Calculated properties

DFT (r2SCAN) run on Zn4Sn2SiGeN8 in Pm, monoclinic finished: hole effective mass (harmonic mean over directions) = 0.525 mₑ, median energy of optical excitations = 7.435 eV, ΔH_mix relative to Zn2SnGeN4 (Pmn21) and Zn2SnSiN4 (Pmn21) = 2.652 meV per atom
DFT (r2SCAN) run on ZnAs2 (zinc diarsenide) in P43212, tetragonal, (001) face, 4.8 Å film finished: VBM depth below vacuum = 5.07 eV
DFT (r2SCAN) run on intermetallic VPd2Cu, (110) film, about 8 Å thick, with Ni for the outermost Cu (remark: doubtful) finished: net magnetic moment μ = 0.32 μ_B/atom
DFT-PBEsol run on CdZn2SeTe2 in I-4m2, neutral Zn vacancy, 30-atom cell, from the pure elements finished: formation energy = 2.41 eV
DFT (r2SCAN) run on (11-20) Na2CdSTe surface in P3m1, trigonal, 6.8 Å film finished: calculated energy band gap = 2.15 eV
DFT-PBEsol run on In7As5Sb2 in I-4m2, tetragonal, neutral Vac_In defect (site 4 of 4), 28-atom cell, from the pure elements finished: formation energy = 3.35 eV
DFT (r2SCAN) run on barium nickel silicide (BaNi2Si) in R-3m, rhombohedral finished: lattice parameter a = 4.035 Å, c-axis length = 16.73 Å, mass density = 5.973 g/cc, ⟨dNN⟩ = 2.548 Å, minimum nearest-neighbour distance = 2.355 Å
hybrid DFT (HSE06) run on MgHgSi2P4 in I-4, tetragonal, Cd_Hg defect, 1 in 5 (remark: doubtful: it includes the strain energy of another functional's geometry) finished: energy of substitution = -0.54 eV